First-principles data

DFT (PBEsol) gives Na [Im-3m] a c44 of 6.48 GPa and a Voigt-Reuss-Hill Poisson ratio ν_VRH of 0.338. As measured, Na (Im-3m) has a C44 of 4.2 GPa (300 K) and a Poisson's ratio of 0.32 (polycrystal).